1. hydroxylated monoclinic ZrO2(-111) surface (4.5 bridging OH/nm²), surface Zr atom (bonded to 6 O, and to O of the adsorbate; 1.7 Å below the adsorbate-free surface's top heavy atom) beside reacted BuPO3H2 (split into C4H10O3P (on Zr) and H (on O)), surface coverage 0.75 nm⁻²: HSE06 ΔSCF on r²SCAN+rVV10 geometries (remark: its lab check passed, but had no case like this; its calibration, in a metal, may not carry over; other products may be lower; less sure for a transition metal in a compound) E_B(Zr 3d5/2) (adsorbate-free surface E_vac = 0, calibrated to one experimental line) 186.24 eV